Computed values

| compound | symmetry | system | method | calculated Eg^dir [eV] |
|---|---|---|---|---|
| CuGaBr4 | P2/m | sheet, 1 layer | HSE | 1.847 |